DFT results

When hole transport in Cs₂Mg(H₂P₂O₇)₂·2H₂O (space group P-1) is calculated with r2SCAN + SOC (remark: The holes are so heavy that they may hop rather than move in bands, which the calculation assumes), the Seebeck coefficient at 300 K (doping 1e+18 per cm³) is 780 μV/K, the Seebeck coefficient at 300 K (doping 1e+19 per cm³) is 582 μV/K, the Seebeck coefficient at 300 K (doping 1e+20 per cm³) is 382 μV/K and the Seebeck coefficient at 300 K (doping 1e+21 per cm³) is 177 μV/K. We ran DFT-HSE06 on electrons in KPrS2 (space group R-3m) and found that its Seebeck coefficient at 300 K (doping 1e+18 per cm³) is -532 μV/K, its Seebeck coefficient at 300 K (doping 1e+19 per cm³) is -336 μV/K, its Seebeck coefficient at 300 K (doping 1e+20 per cm³) is -154 μV/K and its Seebeck coefficient at 300 K (doping 1e+21 per cm³) is -42 μV/K. We ran HSE06 + SOC on hole transport in TiAl3-type Ga₃Ta and found that its Seebeck coefficient at 300 K (doping 1e+18 per cm³) is -10 μV/K, its Seebeck coefficient at 300 K (doping 1e+19 per cm³) is -10 μV/K, its Seebeck coefficient at 300 K (doping 1e+20 per cm³) is -10 μV/K and its Seebeck coefficient at 300 K (doping 1e+21 per cm³) is 19 μV/K. When n-type carriers in As₃Cd₂SbSn₂ (space group C2) is calculated with r2SCAN + SOC (remark: The undoped crystal's own electrons and holes change the coefficient by 10 μV/K or more up to 10¹⁸ per cm³ at 300 K, up to 10¹⁸ at 600 K and up to 10¹⁹ at 900 K, and the second set's often at heavier doping and lower temperature too. Those values hang on the gap, and on giving electrons and holes the same relaxation time. r2SCAN usually makes a gap too narrow. HSE06 gives these bands a gap of 0.11 eV), the Seebeck coefficient at 300 K (doping 1e+18 per cm³) is -88 μV/K and the Seebeck coefficient at 300 K (doping 1e+19 per cm³) is -38 μV/K. We ran r2SCAN + SOC on hole transport in beta-HfMo₂O₈ (space group C2/c) and found that its Seebeck coefficient at 300 K (doping 1e+18 per cm³) is 726 μV/K, its Seebeck coefficient at 300 K (doping 1e+19 per cm³) is 528 μV/K, its Seebeck coefficient at 300 K (doping 1e+20 per cm³) is 332 μV/K and its Seebeck coefficient at 300 K (doping 1e+21 per cm³) is 152 μV/K. We ran HSE06 + SOC on hole transport in GaO₄Sb (space group Cmmm) and found that its Seebeck coefficient at 300 K (doping 1e+18 per cm³) is 536 μV/K, its Seebeck coefficient at 300 K (doping 1e+19 per cm³) is 340 μV/K, its Seebeck coefficient at 300 K (doping 1e+20 per cm³) is 159 μV/K and its Seebeck coefficient at 300 K (doping 1e+21 per cm³) is 50 μV/K. We ran r2SCAN + SOC on hole transport in Ba₂H₄Pd (space group Pnma) and found that its Seebeck coefficient at 300 K (doping 1e+18 per cm³) is 643 μV/K, its Seebeck coefficient at 300 K (doping 1e+19 per cm³) is 445 μV/K, its Seebeck coefficient at 300 K (doping 1e+20 per cm³) is 255 μV/K and its Seebeck coefficient at 300 K (doping 1e+21 per cm³) is 98 μV/K. When n-type carriers in Bi₂GeSe₄ (space group R-3m) is calculated with r2SCAN + SOC (remark: The undoped crystal's own electrons and holes change the coefficient by 10 μV/K or more up to 10¹⁹ per cm³ at 600 K and up to 10¹⁹ at 900 K, and the second set's often at heavier doping and lower temperature too. Those values, of which some even have their sign reversed, hang on the gap, and on giving electrons and holes the same relaxation time. r2SCAN usually makes a gap too narrow. HSE06 gives these bands a gap of 0.33 eV), the Seebeck coefficient at 300 K (doping 1e+18 per cm³) is -273 μV/K, the Seebeck coefficient at 300 K (doping 1e+19 per cm³) is -120 μV/K and the Seebeck coefficient at 300 K (doping 1e+20 per cm³) is -51 μV/K. We ran HSE06 + SOC on holes in Sr2Ca2BiSbO (space group I4mm) and found that its Seebeck coefficient at 300 K (doping 1e+18 per cm³) is 383 μV/K, its Seebeck coefficient at 300 K (doping 1e+19 per cm³) is 199 μV/K and its Seebeck coefficient at 300 K (doping 1e+20 per cm³) is 68 μV/K. When hole transport in Ag₆F₈Sr (space group R-3) is calculated with HSE06 + SOC (remark: The holes are so heavy that they may hop rather than move in bands, which the calculation assumes), the Seebeck coefficient at 300 K (doping 1e+18 per cm³) is 779 μV/K, the Seebeck coefficient at 300 K (doping 1e+19 per cm³) is 580 μV/K, the Seebeck coefficient at 300 K (doping 1e+20 per cm³) is 382 μV/K and the Seebeck coefficient at 300 K (doping 1e+21 per cm³) is 188 μV/K. When hole transport in beta-OPPrZn is calculated with DFT-HSE06, the Seebeck coefficient at 300 K (doping 1e+18 per cm³) is 524 μV/K, the Seebeck coefficient at 300 K (doping 1e+19 per cm³) is 327 μV/K, the Seebeck coefficient at 300 K (doping 1e+20 per cm³) is 142 μV/K and the Seebeck coefficient at 300 K (doping 1e+21 per cm³) is 22 μV/K. When n-type carriers in Cs₂LiO₄V (space group Cmc2₁) is calculated with HSE06 + SOC (remark: The electrons are so heavy that they may hop rather than move in bands, which the calculation assumes), the Seebeck coefficient at 300 K (doping 1e+18 per cm³) is -717 μV/K, the Seebeck coefficient at 300 K (doping 1e+19 per cm³) is -519 μV/K, the Seebeck coefficient at 300 K (doping 1e+20 per cm³) is -322 μV/K and the Seebeck coefficient at 300 K (doping 1e+21 per cm³) is -136 μV/K. We ran r2SCAN + SOC on hole transport in ClLaNb₂O₇Rb₂ (space group P4/mmm) and found that its Seebeck coefficient at 300 K (doping 1e+18 per cm³) is 754 μV/K, its Seebeck coefficient at 300 K (doping 1e+19 per cm³) is 556 μV/K, its Seebeck coefficient at 300 K (doping 1e+20 per cm³) is 358 μV/K and its Seebeck coefficient at 300 K (doping 1e+21 per cm³) is 162 μV/K. When electrons in Sn3GeTe4 (space group R3m) is calculated with HSE06 + SOC, the Seebeck coefficient at 300 K (doping 1e+18 per cm³) is -261 μV/K, the Seebeck coefficient at 300 K (doping 1e+19 per cm³) is -131 μV/K, the Seebeck coefficient at 300 K (doping 1e+20 per cm³) is -81 μV/K and the Seebeck coefficient at 300 K (doping 1e+21 per cm³) is -45 μV/K. We ran HSE06 + SOC on holes in cubic ZrO2 (space group Fm-3m) and found that its Seebeck coefficient at 300 K (doping 1e+18 per cm³) is 623 μV/K, its Seebeck coefficient at 300 K (doping 1e+19 per cm³) is 425 μV/K, its Seebeck coefficient at 300 K (doping 1e+20 per cm³) is 233 μV/K and its Seebeck coefficient at 300 K (doping 1e+21 per cm³) is 82 μV/K. We ran HSE06 + SOC on n-type carriers in HfO₂ (space group Pbca) and found that its Seebeck coefficient at 300 K (doping 1e+18 per cm³) is -538 μV/K, its Seebeck coefficient at 300 K (doping 1e+19 per cm³) is -342 μV/K, its Seebeck coefficient at 300 K (doping 1e+20 per cm³) is -160 μV/K and its Seebeck coefficient at 300 K (doping 1e+21 per cm³) is -58 μV/K. We ran r2SCAN + SOC on n-type carriers in BaO₆PV (space group P2₁/c) (remark: The electrons are so heavy that they may hop rather than move in bands, which the calculation assumes) and found that its Seebeck coefficient at 300 K (doping 1e+18 per cm³) is -726 μV/K, its Seebeck coefficient at 300 K (doping 1e+19 per cm³) is -528 μV/K, its Seebeck coefficient at 300 K (doping 1e+20 per cm³) is -329 μV/K and its Seebeck coefficient at 300 K (doping 1e+21 per cm³) is -133 μV/K. We ran r2SCAN + SOC on hole transport in BiLaO₄ (space group I4₁/a) and found that its Seebeck coefficient at 300 K (doping 1e+18 per cm³) is 769 μV/K, its Seebeck coefficient at 300 K (doping 1e+19 per cm³) is 570 μV/K, its Seebeck coefficient at 300 K (doping 1e+20 per cm³) is 372 μV/K and its Seebeck coefficient at 300 K (doping 1e+21 per cm³) is 176 μV/K. We ran r2SCAN + SOC on hole transport in BiO₄V (space group Pbcn) and found that its Seebeck coefficient at 300 K (doping 1e+18 per cm³) is 616 μV/K, its Seebeck coefficient at 300 K (doping 1e+19 per cm³) is 418 μV/K, its Seebeck coefficient at 300 K (doping 1e+20 per cm³) is 233 μV/K and its Seebeck coefficient at 300 K (doping 1e+21 per cm³) is 95 μV/K. We ran r2SCAN + SOC on n-type carriers in Br₃Pr (space group P6₃/m) and found that its Seebeck coefficient at 300 K (doping 1e+18 per cm³) is -523 μV/K, its Seebeck coefficient at 300 K (doping 1e+19 per cm³) is -327 μV/K, its Seebeck coefficient at 300 K (doping 1e+20 per cm³) is -153 μV/K and its Seebeck coefficient at 300 K (doping 1e+21 per cm³) is -84 μV/K. We ran r2SCAN + SOC on n-type carriers in HPC-Bi₂O₃ and found that its Seebeck coefficient at 300 K (doping 1e+18 per cm³) is -422 μV/K, its Seebeck coefficient at 300 K (doping 1e+19 per cm³) is -229 μV/K, its Seebeck coefficient at 300 K (doping 1e+20 per cm³) is -106 μV/K and its Seebeck coefficient at 300 K (doping 1e+21 per cm³) is -36 μV/K. We ran r2SCAN + SOC on n-type carriers in LaTe₂ (space group P4/nmm) (remark: The undoped crystal's own electrons and holes change the coefficient by 10 μV/K or more up to 10²¹ per cm³ at 300 K, up to 10²¹ at 600 K and up to 10²¹ at 900 K, and the second set's often at heavier doping and lower temperature too. Those values, of which some even have their sign reversed, hang on the overlap, and on giving electrons and holes the same relaxation time. r2SCAN can close a real gap) and found that its Seebeck coefficient at 300 K (doping 1e+18 per cm³) is 1 μV/K, its Seebeck coefficient at 300 K (doping 1e+19 per cm³) is 1 μV/K, its Seebeck coefficient at 300 K (doping 1e+20 per cm³) is 1 μV/K and its Seebeck coefficient at 300 K (doping 1e+21 per cm³) is 3 μV/K. When hole transport in wurtz-stannite Cu₂S₄SiZn is calculated with r2SCAN + SOC, the Seebeck coefficient at 300 K (doping 1e+18 per cm³) is 534 μV/K, the Seebeck coefficient at 300 K (doping 1e+19 per cm³) is 338 μV/K, the Seebeck coefficient at 300 K (doping 1e+20 per cm³) is 162 μV/K and the Seebeck coefficient at 300 K (doping 1e+21 per cm³) is 67 μV/K. We ran HSE06 + SOC on holes in GaAl2N3 (space group Cm) and found that its Seebeck coefficient at 300 K (doping 1e+18 per cm³) is 642 μV/K, its Seebeck coefficient at 300 K (doping 1e+19 per cm³) is 445 μV/K, its Seebeck coefficient at 300 K (doping 1e+20 per cm³) is 256 μV/K and its Seebeck coefficient at 300 K (doping 1e+21 per cm³) is 106 μV/K.